Computed values

[r²SCAN] amorphous indium gallium zinc oxide with an atomic ratio of In:Ga:Zn = 1:2:1, O atom (bonded to 1 In, 2 Ga and 1 Zn; 3.17 Å from the defect) at interstitial H (charge -1; as a hydroxyl; nearest metals Zn at 2.3 Å, Ga at 2.4 Å, Zn at 2.9 Å, In at 2.9 Å and Ga at 3.0 Å) (remark: not checked against measurements; a learned potential made the glass; metals trap two of the electrons, and in HSE06 such forms are almost never as stable as charge +1; includes a lasting rearrangement of the glass; without the cell's charged background, about 0.2 eV higher per unit of positive charge; with the core hole its sign may differ): initial-state O 1s binding-energy shift (relative to its element's mean in the defect-free film) = -0.20 eV, initial-state O 1s binding-energy shift (relative to the same atom without the defect) = -0.20 eV
[PBE0-D3(BJ)] gas-phase reaction Hf(NHEt)(NMe2)3 → Hf(NMe2)3 + NHEt (remark: not checked against measurements): bond dissociation enthalpy at 298 K = 397.9 kJ/mol, reaction entropy at 298 K and 1 bar = 174 J/(mol K)
[transition-state theory with Eckart tunneling on r2SCAN-D4//ωB97X-D3(BJ)] gas-phase ligand exchange between Al(CH3)2Cl and SiH2Cl2 to form AlH(CH3)Cl and SiHCl2CH3 (remark: not checked against measurements): log10 of the rate constant in cm³ molecule⁻¹ s⁻¹ (100 °C, high-pressure limit) = -25.5, log10 of the rate constant in cm³ molecule⁻¹ s⁻¹ (200 °C, high-pressure limit) = -23.4, log10 of the rate constant in cm³ molecule⁻¹ s⁻¹ (300 °C, high-pressure limit) = -22.1, log10 of the rate constant in cm³ molecule⁻¹ s⁻¹ (400 °C, high-pressure limit) = -21.1
[ωB97M-V//r2SCAN+rVV10] clean (10-10) facet of wurtzite-structure ZnO, ligand transfer O* + Htfac → O-H* + tfac* (tfac = trifluoroacetylacetonate), which hands tfac to a top Zn atom (originally bonded to 3 O), 1.34 nm² surface cell (remark: not checked against measurements): adsorption energy before reaction (negative if bound) = -1.43 eV, reaction energy (from the separated reactants to the product) = -2.19 eV, reaction energy (from the separated reactants to the product, in the surface's lowest form found) = -2.60 eV
[PBE0-D3(BJ)/SMD//B3LYP-D4 with no outer waters and a literature proton hydration energy] aqueous half-reaction [MnCl(H2O)5]²⁺ + e⁻ ⇌ [MnCl(H2O)5]⁺ (remark: the same calculation in ωB97M-V/SMD missed its lab check; the method's mean absolute error on like measurements is 0.38 V): standard reduction potential vs SHE = 1.89 V
[transition-state theory on rev-vdW-DF2//r2SCAN+rVV10] clean (110) facet of W, reaction HfCp(NMe2)3 → C11H22HfN3* + H* (by C-H scission; HfCp(NMe2)3 = (cyclopentadienyl)tris(dimethylamido)hafnium) at a full inhibitor layer of HCOOH (bound by HCOOH → CHO2* + ½ H2; 7.4 per nm²), in-plane cell area 1.48 nm², pressure of the gas 10 Pa (remark: not checked against measurements; the inhibitors move aside, over an unknown barrier; with estimated vibrations): Arrhenius activation energy of the reaction from the adsorbed state (250 °C) = 1.26 eV, log10 of the rate constant of the reaction from the adsorbed state in s⁻¹ (250 °C) = 0.9, log10 of the reverse rate constant in s⁻¹ (250 °C) = 7.6, log10 of the reaction probability per collision (250 °C) = -15.6
[RPBE//r2SCAN+rVV10] unmodified (-111) face of monoclinic-phase ZrO2, reaction Zr* + TiF4(g) → [1 Ti in Zr's place]* + ZrF4(g) at a top Zr atom (originally bonded to 6 O), 1.33 nm² surface cell (remark: not checked against measurements): reaction energy of the conversion = 0.44 eV
[r²SCAN] hexagonal Zr4Al3 in #191, r2SCAN lattice parameters and atomic positions: mean Fermi velocity = 5.45 ×10⁵ m/s